Calculated properties

compound & case & theory & remark & shortest Ru-Ga bond length between adsorbate and surface [angstrom] & shortest C-N bond length between adsorbate and surface [angstrom] & maximum adsorption-induced Ru–C bond length change [angstrom] & maximum change in C–C bond length upon adsorption [angstrom] & maximum adsorption-induced C–H bond length change [angstrom] \\
\hline
Ru(EtCp)2 adsorbed on bare GaN(10-10) & molecular adsorption, coverage 0.55 nm⁻² & r²SCAN+rVV10 & partly dissociated, with a bond stretched by over 18% & 2.52 & 1.48 & 0.574 & 0.093 & 0.059 \\